DFT results

orthorhombic LiO₂ by r2SCAN+rVV10 → energy of formation -1.0 eV/atom
Bi₂ZnCaSr in Cmc2₁ by r2SCAN+rVV10 → energy of formation -0.8 eV/atom
Ga₈O₁₁F₂ in C2/m by r2SCAN+rVV10 → energy of formation -2.2 eV/atom
PbSb₂As₂P₄O₂₂ in R-3 by r2SCAN+rVV10 → energy of formation -1.7 eV/atom
Fe₁₁TiP₈O₃₂ in P-1 by r2SCAN+U → energy of formation -2.2 eV/atom
CdHg₃Ca₂O₆ in C2/m by r2SCAN meta-GGA → energy of formation -1.6 eV/atom
Mo₂Rb₃O₈ in C2/m by r2SCAN+U → energy of formation -2.0 eV/atom
VCaSiO₄ in Pnma by r2SCAN meta-GGA → energy of formation -3.0 eV/atom